{"compound": "α-aluminium oxide", "space_group": "R-3c", "system": "Os substitutional on Al (Os(Al)), charge +3, spin 1, about C1 symmetry, nucleus: O with 1 Os at 1.94 Å and 3 Al at 1.94 to 2.15 Å, 1.94 Å from the atom with the most spin", "method": "HSE06", "p contribution to the site's PAW-sphere spin magnetisation [electrons]": 0.043}
{"compound": "baddeleyite-type hafnium dioxide", "system": "Ta substitutional on Hf neighboring a Sn substitutional on Hf (Ta(Hf)–Sn(Hf)), charge 0, spin 1/2, about C1 symmetry, nucleus: O with 2 Hf at 2.03 to 2.10 Å and 1 Sn at 2.05 Å, 2.05 Å from the atom with the most spin", "method": "HSE06", "remark": "this charge is never the stable one", "p contribution to the site's PAW-sphere spin magnetisation [electrons]": 0.043}